First-principles data

r²SCAN with half a core hole gives an O atom (of a hydroxyl; neighbours Ga at 1.98 Å (which has 5 O), Zn at 2.04 Å (5 O), Ga at 2.26 Å (5 O); H at 0.967 Å; 0.97 Å from the defect) at interstitial H (charge +1; as a hydroxyl; nearest metals Zn at 2.4 Å, Ga at 2.6 Å, Ga at 2.6 Å, In at 3.1 Å and Zn at 3.2 Å) in amorphous InGaZnO4 of low density (5.53 g/cm³) (remark: such values missed their lab check; a learned potential made the glass) a ΔE_onset (O K-edge XAS, relative to the same atom without the defect) of 1.77 eV and a ΔE_centroid (O K-edge XAS, relative to the same atom without the defect) of 1.10 eV.